crystal, space group, case, theory, remark, highest-frequency Γ mode without LO–TO splitting [cm^-1]
Sc2InN3, Immm, at 15 GPa, PET-OMat-S (machine-learned potential), without LO-TO splitting, 578
CaSnO3 (calcium stannate), C2/m, -, PBEsol, without LO-TO splitting, 683
HgPbS, Pmn21, -, PET-OMAD-S (machine-learned potential), without LO-TO splitting, 206
Hf2CdC, R-3m, -, r2SCAN, without LO-TO splitting, 593
Zn6SeTe5, P-4m2, -, PET-OMat-S (machine-learned potential), without LO-TO splitting, 202
Ba3NbSn2O9, P-3m1, -, r2SCAN, without LO-TO splitting, 638
Bi2O2Te (bismuth oxytelluride), I4/mmm, "+1.6% biaxial strain in the (001) plane, other dimensions held", MACE-MPA-0 (machine-learned potential), without LO-TO splitting, 378
Co2Zn2Ge, P-3m1, -, optPBE-vdW, without LO-TO splitting, 269